DFT results

| Compound | Symmetry | Case | Functional | Lattice parameter a [angstrom] | Unit-cell parameter c [angstrom] | Average bond length at the dopant site (12 nearest neighbors) [angstrom] | Change in cell volume per atom [%] |
|---|---|---|---|---|---|---|---|
| Co3Ag3Cu | R3m | Au substituting for Ag (site 2 of 3), 16.7% Au | GGA-PBEsol | 2.681 | 45.47 | 2.691 | 0.590 |